DFT results

1. LuHfPt₂Sn₂ (112) (No. 122): r2SCAN meta-GGA specific surface energy 1.5 J m-2
2. TlPb6BiNiSi6O21 (P-1): HSE06 hybrid DFT calculated VBM–CBM gap 4.1 eV
3. Ba₇Cd₂Zn₄Hf₄O₂₁ (No. 8): DD-RSH-CAM with spin-orbit coupling calculated difference between the lowest direct and fundamental band gaps (E_dir − Eg) in DD-RSH-CAM 0.10 eV
4. WMoO₆ (No. 146), temperature: 900, bands: hse06, carriers: electrons, doping: 19: strained cells' stresses (r²SCAN) P-wave modulus M as provided to AMSET 71 GPa